Simulation summary

Task: estimate the ωB97X-D3(BJ) result for gas-phase silyl group transfer between HfF4 and Si2H6 producing Hf(SiH3)F3 and SiH3F.
Answer: reacting Hf-F bond length in reactant 1 1.90 Å, first-reactant Mayer bond order for the Hf–F bond that undergoes reaction 0.98, Hirshfeld atomic charge on hafnium in reactant 1 1.07 e, length of the reacting Si–Si bond in the second reactant 2.33 Å, Mayer bond order of the reacting Si–Si bond in the second reactant 0.95 and q_Hirshfeld(Si) at the reaction site in reactant 2 0.2 e

Q: What does PBE0-D3(BJ) give for gaseous HfF3Cl?
A: The interatomic distance between the central hafnium atom and the fluorine atom of the ligand is 1.881 Å, the interatomic distance between the central hafnium atom and the chlorine atom of the ligand is 2.324 Å, the IAO atomic charge at the Hf centre is 1.81 e and the Q_Bader of the central Hf is 2.73 e.

Q: What does PBE0-D3(BJ) give for gaseous HfF3(OH)?
A: The interatomic distance between the central hafnium atom and the fluorine atom of the ligand is 1.896 Å, the interatomic distance between the central hafnium atom and the oxygen atom of the ligand is 1.889 Å, the IAO atomic charge at the Hf centre is 1.90 e and the Q_Bader of the central Hf is 2.79 e.

Task: estimate the ωB97X-D3(BJ) result for the insertion reaction HfF4 + SiCl2 → Hf(SiCl2F)F3 in the gas phase.
Answer: internuclear distance R(Hf-F) of the ruptured bond in the reaction product 3.84 Å, Mayer bond order between the formerly bonded Hf and F atoms in the product 0.00, r(Hf–Si) for the bond formed in the product 2.68 Å, Mayer bond index for the Hf-Si bond formed in the product 0.77, r(Si–F) for the bond formed in the product 1.59 Å and Mayer bond index for the Si-F bond formed in the product 1.17

Task: estimate the PBE0-D3(BJ) result for gaseous HfF2Cl2.
Answer: interatomic distance between the central hafnium atom and the fluorine atom of the ligand 1.876 Å, interatomic distance between the central hafnium atom and the chlorine atom of the ligand 2.317 Å, IAO atomic charge at the Hf centre 1.63 e and Q_Bader of the central Hf 2.63 e

Q: What does ωB97X-D3(BJ) give for gaseous HfF3 (name: hafnium trifluoride)?
A: The Hf–F interatomic distance (central atom to ligand) is 1.911 Å and the bond angle ∠(F–Hf–F) is 120 deg.

Q: What does ωB97X-D3(BJ) give for an intermediate complex in the gas-phase insertion reaction of HfF4 with SiCl2 forming Hf(SiCl2F)F3 (total spin 0, having both the existing and the new bonds)?
A: The Hf-F internuclear distance for the bond broken in going from reactants to products is 2.28 Å, the MBO of the Hf–F bond that breaks in the reaction is 0.27, the Hf-Si bond distance (bond that forms during the reaction) is 3.13 Å, the MBO of the Hf–Si bond that forms in the reaction is 0.03, the Si-F bond distance (bond that forms during the reaction) is 1.74 Å and the MBO of the Si–F bond that forms in the reaction is 0.78.

Task: estimate the ωB97X-D3(BJ) result for the initial complex of HfF4 with AlH(CH3)2 on the gas-phase ligand-exchange pathway to HfHF3 + Al(CH3)2F (spin multiplicity 1).
Answer: Hf-F internuclear distance for the bond broken in going from reactants to products 2.12 Å, MBO of the Hf–F bond that breaks in the reaction 0.44, Al-H internuclear distance for the bond broken in going from reactants to products 1.58 Å, MBO of the Al–H bond that breaks in the reaction 0.96, Hf-H bond distance (bond that forms during the reaction) 4.04 Å and MBO of the Hf–H bond that forms in the reaction 0.00

Task: estimate the ωB97X-D3(BJ) result for the gas-phase reaction HfCl4 + SiF(OSiH3)3 → HfCl3F + SiCl(OSiH3)3 (second reactant: a molecular model of a fluoride; surface modeled: silica).
Answer: length of the newly formed Hf–F bond in the first product 1.89 Å, first-product Mayer bond order for the newly created Hf–F bond 1.05, q_Hirshfeld(Hf) in product 1 0.76 e, length of the new silicon–chlorine bond in the second reaction product 2.06 Å, MBO(Si–Cl) for the new bond in the second product 1.12 and Hirshfeld (stockholder) charge on the reaction-centre Si of the second product 0.57 e

Q: What does ωB97X-D3(BJ) give for the pre-reactive complex of the abstraction HfF4 + CH3 → HfF3 + CH3F in the gas phase (S = 1/2)?
A: The Hf-F internuclear distance for the bond broken in going from reactants to products is 1.91 Å, the MBO of the Hf–F bond that breaks in the reaction is 0.96, the C-F bond distance (bond that forms during the reaction) is 3.02 Å and the MBO of the C–F bond that forms in the reaction is 0.00.

Q: What does ωB97X-D3(BJ) give for the initial complex formed between HfF4 and HCOOH in the gas phase before protolytic cleavage to Hf(HCOO)F3 and HF (spin multiplicity 1)?
A: The Hf-F internuclear distance for the bond broken in going from reactants to products is 1.99 Å, the MBO of the Hf–F bond that breaks in the reaction is 0.73, the H-O internuclear distance for the bond broken in going from reactants to products is 1.00 Å, the MBO of the H–O bond that breaks in the reaction is 0.88, the Hf-O bond distance (bond that forms during the reaction) is 2.30 Å and the MBO of the Hf–O bond that forms in the reaction is 0.33.